Simulation summary

r2SCAN predicts that triclinic Cr₂CuLi₂O₈ (space group P-1) has a site magnetic moment (max.) of 0.60 μ_B, a volume magnetization μ0M of 0.00 T and an energy by which FM order is favored over the best competing order of -21 meV per magnetic atom.
r2SCAN+U gives rhombohedral V₃Fe₅O₁₂ (space group R3) a site magnetic moment (max.) of 3.90 μ_B and a volume magnetization μ0M of 0.52 T.